First-principles data

rVV10 predicts that trigonal Ti<sub>2</sub>ZrSe<sub>2</sub>Te<sub>4</sub> [No. 156] (-1.6% isotropic strain within the (0001) plane) has a mean density of states in a window of roughly ±0.2 eV centred on E<sub>F</sub> of 0.725 states/eV per atom, a strain-induced change in total energy of 4.443 meV per atom and an average of the two in-plane principal stresses (tension taken as positive) of -1.395 GPa.
PET-OMat-S (machine-learned potential) gives hexagonal Ni<sub>5</sub>Si [No. 189] a second-order elastic constant C<sub>44</sub> of 48.52 GPa, a Hill-averaged Poisson ratio of 0.368, a longitudinal wave speed c<sub>L</sub> in a polycrystal of 5.923 km s⁻¹, an aggregate shear-wave velocity V<sub>S</sub> of 2.708 km s⁻¹ and an elastic Debye temperature θ<sub>D</sub> of 412.4 K.
HSE06 predicts that hexagonal ordered Rb<sub>0.5</sub>K<sub>0.5</sub>BaSb [No. 187] has a computed smallest direct gap of 1.037 eV.
SOGGA11-X predicts that C10H5F5Fe [P21/m] (at 1 GPa) has a computed electronic band gap of 7.0 eV.
r2SCAN gives Ni2SiO4 [Fd-3m] (-1.5% uniaxial strain along [111]) a net magnetization of 0.6 μB per atom.
r2SCAN gives Ta2Hf3CrN6 [C2/m] (on the lattice of Ta2W3CrN6) a mean density of states in a window of roughly ±0.4 eV centred on E<sub>F</sub> of 0.323 states/eV per atom.
TM gives Cs2KVCl6 [Fm-3m] an E<sub>form</sub> of -1.9 eV/atom.
r2SCAN+D3(BJ) predicts that rhombohedral Sb<sub>8</sub>Se<sub>9</sub> [No. 166] (+1% isotropic strain within the (0001) plane) has a unit-cell edge length a of 4.098 Å, a cell length c of 97.30 Å, a D<sub>calc</sub> of 5.930 g/cm3, an average nearest-neighbor distance of 2.845 Å, a min. Se–1NN distance of 2.799 Å and a longest Se bond length in the first coordination shell of 3.005 Å.
PET-MAD-S 1.6 (machine-learned potential) gives orthorhombic ScTa<sub>2</sub>In<sub>3</sub> [No. 65] (remark: without LO-TO splitting) a highest Γ-point phonon frequency of 235 cm^-1.
mTASK gives fcc xenon an electron effective mass of 0.43 m_e.
PBEsol+D3(BJ) gives Ga3Se2S [P3m1] (+1.5% biaxial strain in the (0001) plane) an electron effective mass of 0.11 m_e.
PBEsol gives Mg5Se4Te [R3m] a hole effective mass m<sub>h</sub>* harmonically averaged over directions of 0.488 m_e.